At the r²SCAN, with a whole hole level, the lutetium iron carbide LuFeC in P42/mmc (element: C, hole: whole) shows a full-core-hole (FCH) C 1s photoabsorption cross section at the lowest-energy peak of 1.500 Mb.